PBEsol ΔSCF on r2SCAN+rVV10 geometries gives a C atom (in C2H6Al; bonded to 3 H and Al, and to Al of the surface) of reacted AlMe3 (split into C2H6Al (on Al and O) and CH3 (on Al)) on hydroxylated α-Al2O3(1-102), with 4.1 terminal OH and 4.1 bridging OH per nm² (coverage 0.82 per nm²) (remark: not checked against measurements; other products may be lower) a shift in C 1s binding energy from that of C bonded to 3 H and Al in gaseous trimethylaluminum (TMA) of -0.71 eV.
RPBE ΔSCF on r2SCAN+rVV10 geometries predicts that a C atom (in a molecule with no bond to the surface; bonded to 3 H and C) of intact adsorbed Pt(MeCp)Me3 on bare NiAl(110) (coverage 1.08 per nm²) (remark: not checked against measurements) has a core-level C 1s binding-energy shift (relative to C bonded to 3 H and C in gaseous Pt(MeCp)Me3, after adding the adsorbate-free surface's work function) of -1.22 eV.
RPBE ΔSCF on r2SCAN+rVV10 geometries predicts that a C atom (in C6H18HfN3; bonded to 3 H and N; C-N 1.47 Å; one of 5 alike) of the adsorbed product of the step Hf(NMe2)4 → Hf(NMe2)3* + NMe2* on bare (111)-oriented rhodium surface (coverage 1.01 per nm²) (remark: not checked against measurements; the product may have lower forms) has a core-level C 1s binding-energy shift (relative to C bonded to 3 H and N in gaseous Hf(NMe2)4, a mean over 8 such atoms, after adding the adsorbate-free surface's work function) of -0.55 eV.
r2SCAN ΔSCF on r2SCAN+rVV10 geometries predicts that a C atom (in C6H18N3Si; bonded to 3 H and N; C-N 1.45 Å) of reacted SiH(NMe2)3 (split into C6H18N3Si (on Pt) and H (on Pt)) on bare (111)-oriented platinum surface (coverage 0.94 per nm²) (remark: not checked against measurements; other products may be lower; the hole is probably overscreened in this small cell) has a ΔBE(C 1s) vs. C bonded to 3 H and N in SiH(NMe2)3(g) (adsorbate-free surface work function added) of 0.04 eV and a final-state (screening) part of the C 1s shift (relative to C bonded to 3 H and N in gaseous SiH(NMe2)3, after adding the adsorbate-free surface's work function) of -1.69 eV.
PBEsol ΔSCF on r2SCAN+rVV10 geometries gives a C atom (bonded to 2 H, C and Si) of intact adsorbed (3-aminopropyl)triethoxysilane on H/Ru(0001) (1 ML, fcc hollow) (coverage 0.63 per nm²) (remark: not checked against measurements; at best metastable, as a reacted form is lower; the hole is probably overscreened in this small cell) a core-level C 1s binding-energy shift (relative to C bonded to 2 H, C and Si in gaseous APTES, after adding the adsorbate-free surface's work function) of 0.09 eV.
HSE06 ΔSCF on r2SCAN+rVV10 geometries predicts that a C atom (bonded to 3 H and N; C-N 1.46 Å; one of 4 alike) of intact adsorbed Hf(NMe2)4 on hydroxylated (0001) slab of wurtzite ZnO (bridging OH: 5.6 nm⁻²) (coverage 0.92 per nm²) (remark: not checked against measurements; the slab has an unscreened polarization field; a bond of the surface opens) has a C 1s CLS referenced to C bonded to 3 H and N in free Hf(NMe2)4, average of 8 like atoms of -2.39 eV.
r2SCAN ΔSCF on r2SCAN+rVV10 geometries predicts that a C atom (in CH3; bonded to 3 H, and to 3 Ta of the surface; one of 2 alike) of the adsorbed product of the step AlMe2* → AlMe* + Me* (earlier: AlMe3 monomer dissociates at its bond to Me) on bare (110)-oriented tantalum surface (coverage 0.81 per nm²) (remark: not checked against measurements; the product may have lower forms) has a ΔBE(C 1s) vs. C bonded to 3 H and Al in AlMe3(g) (adsorbate-free surface work function added) of -0.50 eV, an initial-state part of the C 1s shift (relative to C bonded to 3 H and Al in gaseous AlMe3, after adding the adsorbate-free surface's work function) of 2.73 eV and a final-state (screening) part of the C 1s shift (relative to C bonded to 3 H and Al in gaseous AlMe3, after adding the adsorbate-free surface's work function) of -3.23 eV.
r2SCAN ΔSCF on r2SCAN+rVV10 geometries predicts that a C atom (in C6H14N; bonded to H, N and 2 C; one of 2 alike) of the adsorbed product of the step SiH3(NiPr2) → SiH3* + NiPr2* on bare InAs(110) (coverage 0.64 per nm²) (remark: not checked against measurements; the product may have lower forms) has a core-level C 1s binding-energy shift (relative to C bonded to H, N and 2 C in gaseous SiH3(NiPr2)) of -1.65 eV, an initial-state part of the C 1s shift (relative to C bonded to H, N and 2 C in gaseous SiH3(NiPr2)) of -0.20 eV and a final-state (screening) part of the C 1s shift (relative to C bonded to H, N and 2 C in gaseous SiH3(NiPr2)) of -1.45 eV.
HSE06 ΔSCF on r2SCAN+rVV10 geometries gives a C atom (bonded to 3 H and Si; one of 2 alike) of intact adsorbed SiMe2(NMe2)2 on clean In0.5Ga0.5As(110) (coverage 0.69 per nm²) (remark: not checked against measurements; the alloy is an ordered stand-in) a carbon 1s core-level shift (CLS) vs. the C atom with 3 H and one Si as nearest neighbours in the free SiMe2(NMe2)2 molecule of -0.15 eV.
PBEsol ΔSCF on r2SCAN+rVV10 geometries gives a C atom (in C2F3O2; bonded to 3 F and C) of reacted CF3COOH (split into C2F3O2 (on Zr) and H (on O)) on pristine monoclinic ZrO2(-111) (coverage 0.75 per nm²) (remark: not checked against measurements; other products may be lower) a C 1s binding energy minus that of C bonded to 3 F and C in gaseous CF3COOH of -1.80 eV.
r2SCAN ΔSCF on r2SCAN+rVV10 geometries gives a C atom (in CH2Ga; bonded to 2 H and Ga, and to Ga of the surface) of the adsorbed product of the step O-GaMe2* → O-Ga(CH2)* + CH4 (earlier: GaMe3 binds at O-H and loses Me as CH4) on hydroxyl-covered β-Ga2O3(010) slab with 5.8 terminal and 5.8 bridging OH per nm² of surface (coverage 0.73 per nm²) (remark: not checked against measurements; the product may have lower forms) a ΔBE(C 1s) vs. C bonded to 3 H and Ga in GaMe3(g) of -1.37 eV, an initial-state contribution to the C 1s core-level shift relative to C bonded to 3 H and Ga in gaseous GaMe3 of 0.44 eV and a ΔE_FS(C 1s) vs. C(3 H, Ga) in GaMe3(g) of -1.81 eV.
r2SCAN ΔSCF on r2SCAN+rVV10 geometries gives a C atom (in C12H33N4Zr; bonded to 3 H and C; C-C 1.52 Å; one of 3 alike) of reacted Zr(NEtMe)4 (turned into C12H33N4Zr (with H from the slab, on O)) on α-quartz SiO2(0001) with 9.7 geminal silanols per nm² (coverage 0.70 per nm²) (remark: not checked against measurements; other products may be lower) a C 1s core-level shift (CLS) relative to C bonded to 3 H and C in gas-phase Zr(NEtMe)4 of -0.05 eV.
RPBE ΔSCF on r2SCAN+rVV10 geometries predicts that a C atom (bonded to H and 2 C, and to Pd of the surface) of intact adsorbed Ru(EtCp)2 on bare (111)-oriented palladium surface (coverage 0.95 per nm²) (remark: not checked against measurements; partly dissociated, with a bond stretched by over 18%) has a C 1s core-level shift (CLS), vacuum-aligned by adding the adsorbate-free surface's work function, referenced to C bonded to H, 2 C and Ru in an isolated Ru(EtCp)2 molecule (heavy-neighbour distances 1.43, 1.43 and 2.18 Å) of -0.85 eV.
HSE06 ΔSCF on r2SCAN+rVV10 geometries gives a C atom (in C3H7AlO; bonded to H, O and 2 C) of the adsorbed product of the step O-H* + O-AlMe(OiPr)* → (O)2Al(OiPr)* + CH4 (earlier: AlMe2(OiPr) monomer binds at O-H and loses Me as CH4) on hydroxylated m-HfO2(-111) with terminal and bridging OH coverages of 2.3 and 2.3 nm⁻² (coverage 0.76 per nm²) (remark: not checked against measurements; the product may have lower forms) a chemical shift of the C 1s binding energy against C with H, O and 2 C neighbours in a free dimethylaluminium isopropoxide (DMAI) molecule of -0.39 eV.
r2SCAN ΔSCF on r2SCAN+rVV10 geometries predicts that a C atom (in C2H5O; bonded to 3 H and C) of reacted EtOH (split into C2H5O (on C) and H (on C)) on (2×1)-reconstructed bare diamond(100) surface with unbuckled dimers (coverage 0.99 per nm²) (remark: not checked against measurements; other products may be lower) has a C 1s XPS binding-energy shift relative to C bonded to 3 H and C in ethanol vapor of -0.36 eV, an initial-state part of the C 1s shift (relative to C bonded to 3 H and C in gaseous EtOH) of 0.90 eV and a final-state (screening) part of the C 1s shift (relative to C bonded to 3 H and C in gaseous EtOH) of -1.26 eV.
RPBE ΔSCF on r2SCAN+rVV10 geometries gives a C atom (bonded to 2 H, C and Si) of intact adsorbed Si(nPr)Cl3 on bare (110)-oriented tungsten surface (coverage 0.88 per nm²) (remark: not checked against measurements; at best metastable, as a reacted form is lower) a core-level C 1s binding-energy shift (relative to C bonded to 2 H, C and Si in gaseous Si(nPr)Cl3, after adding the adsorbate-free surface's work function) of -1.15 eV.
PBEsol ΔSCF on HSE06 geometries predicts that a C atom (bonded to 1 C at 1.56 Å and 3 Si at 1.91 to 1.94 Å; 1.7 Å from the defect's centre; 6.3 Å into the 4H-SiC from the interface at the Si face (0001) of 4H-SiC) at a Si vacancy (charge +1; spin moment 1 μB; 5.8 Å into the 4H-SiC from the interface at the Si face (0001) of 4H-SiC) in a stack of SiO2/4H-SiC (polar faces) (remark: atoms' shifts narrowly missed their lab check; one small model of the interface; the mean of any spin-split line; atoms move off their sites) has a C 1s core-level shift relative to the same atom in the defect-free structure of 1.02 eV.
PBEsol ΔSCF on r2SCAN+rVV10 geometries gives a C atom (bonded to 3 H and C; one of 4 alike) of intact adsorbed Hf(NEtMe)4 on clean (010) face of orthorhombic NiSi (Pnma, shortest axis b) (coverage 0.44 per nm²) (remark: not checked against measurements; the thin slab distorts; the surface is metastable, as it has a lower form; a charge-transfer final state, so the main line may lie higher) a core-level C 1s binding-energy shift (relative to C bonded to 3 H and C in gaseous Hf(NEtMe)4, after adding the adsorbate-free surface's work function) of 0.61 eV.
RPBE ΔSCF on r2SCAN+rVV10 geometries predicts that a C atom (in C2H5; bonded to 3 H and C) of the adsorbed product of the step ZnEt2 → ZnEt* + Et* on bare (111)-oriented silver surface (coverage 0.87 per nm²) (remark: not checked against measurements; the product may have lower forms) has a C 1s CLS (reference: C bonded to 3 H and C in gas-phase Et2Zn, work function φ of the adsorbate-free surface added) of -1.90 eV.
r2SCAN ΔSCF on r2SCAN+rVV10 geometries gives a C atom (in a molecule with no bond to the surface; bonded to 4 C; one of 2 alike) of intact adsorbed 2,2,6,6-tetramethyl-3,5-heptanedione (enol) on Si3N4(0001) (β phase, NH2: 6.0 nm⁻², NH: 6.0 nm⁻²) (coverage 0.67 per nm²) (remark: not checked against measurements) a core-level C 1s binding-energy shift (relative to C bonded to 4 C in gaseous Hthd, a mean over 2 such atoms) of -0.92 eV, an initial-state part of the C 1s shift (relative to C bonded to 4 C in gaseous Hthd, a mean over 2 such atoms) of -0.15 eV and a final-state (screening) part of the C 1s shift (relative to C bonded to 4 C in gaseous Hthd, a mean over 2 such atoms) of -0.77 eV.
HSE06 ΔSCF on r2SCAN+rVV10 geometries predicts that a C atom (bonded to 2 H, N and C; one of 4 alike) of intact adsorbed Hf(NEtMe)4 on InGaZnO4 (amorphous, 6.9 surface OH per nm²) (coverage 0.43 per nm²) (remark: not checked against measurements; one small patch, and a learned potential made the glass; the surface is metastable, as it has a lower form; at best metastable, as a reacted form is lower) has a carbon 1s core-electron binding energy shift (ΔCEBE) from C bonded to 2 H, N and C in gaseous tetrakis(ethylmethylamino)hafnium of -0.56 eV.
HSE06 ΔSCF on r2SCAN geometries predicts that Cl on C's site next to a vacancy of C in 4H-SiC in P63mc (4H polytype, charge +3, on the C site with 4 Si at 1.89 Å and the C site with 4 Si at 1.88 to 1.90 Å, atom: C with 4 Si at 1.82 to 1.91 Å, 3.1 Å from the defect) (remark: such values missed their lab check) has a carbon 1s core-electron binding energy minus its value at the same site in the defect-free lattice of 1.46 eV and a C 1s core-level binding energy shift relative to the average over C sites in the perfect crystal of 1.43 eV.
PBEsol ΔSCF on r2SCAN+rVV10 geometries gives a C atom (bonded to 2 H and 2 C; one of 2 alike) of intact adsorbed (1,3-cyclohexadiene)(methylcyclopentadienyl)iridium on bare Ir(111) (coverage 0.98 per nm²) (remark: not checked against measurements; partly dissociated, with a bond stretched by over 18%; the hole is probably overscreened in this small cell; a charge-transfer final state, so the main line may lie higher) a core-level C 1s binding-energy shift (relative to C bonded to 2 H and 2 C in gaseous Ir(MeCp)(chd), after adding the adsorbate-free surface's work function) of 0.61 eV.
r2SCAN ΔSCF on r2SCAN+rVV10 geometries predicts that a C atom (in CH3Al; bonded to 3 H and Al) of the adsorbed product of the step AlMe2* → AlMe* + Me* (earlier: AlMe3 monomer dissociates at its bond to Me) on bare (111)-oriented copper surface (coverage 1.14 per nm²) (remark: not checked against measurements; the product may have lower forms; the hole is probably overscreened in this small cell) has a ΔBE(C 1s) vs. C bonded to 3 H and Al in AlMe3(g) (adsorbate-free surface work function added) of -0.76 eV and a final-state (screening) part of the C 1s shift (relative to C bonded to 3 H and Al in gaseous AlMe3, after adding the adsorbate-free surface's work function) of -2.07 eV.